{"formula": "WMo3SeTe7", "sg": "Pm", "case": "sheet, 1 layer", "xc": "vdW-DF-cx", "mean density of states in a window of roughly ±0.2 eV centred on EF [states/eV per atom]": 0.282}
{"formula": "Cu5Zn2", "sg": "R-3m, #166", "xc": "PBE", "mean density of states in a window of roughly ±0.2 eV centred on EF [states/eV per atom]": 0.289}
{"formula": "Na6ZnSn2(010) slab", "sg": "C2/m, #12", "case": "film thickness 10.9 Å", "xc": "PBEsol", "mean density of states in a window of roughly ±0.2 eV centred on EF [states/eV per atom]": 0.191}
{"formula": "Mg2Sn", "sg": "P-62m", "case": "(10-10) surface, 19.4 Å film", "xc": "LDA", "mean density of states in a window of roughly ±0.2 eV centred on EF [states/eV per atom]": 0.439}
{"formula": "CoNi2Si6(100) slab", "sg": "Immm, #71", "case": "film thickness 5.7 Å", "xc": "r2SCAN", "remark": "doubtful", "mean density of states in a window of roughly ±0.2 eV centred on EF [states/eV per atom]": 0.494}
{"formula": "Co4HfZrSi4(010) slab", "sg": "C2/m, #12", "case": "film thickness 5.6 Å", "xc": "PBE", "mean density of states in a window of roughly ±0.2 eV centred on EF [states/eV per atom]": 1.068}
{"formula": "Pt2Mo-type VNi2", "sg": "Immm", "case": "(100) surface, 5.0 Å film", "xc": "PBEsol", "mean density of states in a window of roughly ±0.2 eV centred on EF [states/eV per atom]": 1.598}
{"formula": "Hf2TiCN2", "sg": "I4/mmm", "case": "(001) surface, 20.6 Å film", "xc": "LDA", "mean density of states in a window of roughly ±0.2 eV centred on EF [states/eV per atom]": 0.282}
{"formula": "hcp silver(0001) slab", "case": "film thickness 16.4 Å", "xc": "PBE+D3(BJ)", "mean density of states in a window of roughly ±0.2 eV centred on EF [states/eV per atom]": 0.297}
{"formula": "rock-salt YSb", "sg": "Fm-3m", "case": "(001) surface, 18.3 Å film", "xc": "PBEsol", "mean density of states in a window of roughly ±0.2 eV centred on EF [states/eV per atom]": 0.128}
{"formula": "RuFe2Ni(110) slab", "sg": "P4/mmm, #123", "case": "film thickness 6.3 Å", "xc": "AM05", "mean density of states in a window of roughly ±0.2 eV centred on EF [states/eV per atom]": 1.711, "spin polarization near the Fermi level [%]": -12.57, "maximum local spin moment [μB]": 3.012}
{"formula": "WMoGe2Si2", "sg": "Amm2, #38", "xc": "PBE", "mean density of states in a window of roughly ±0.2 eV centred on EF [states/eV per atom]": 0.152}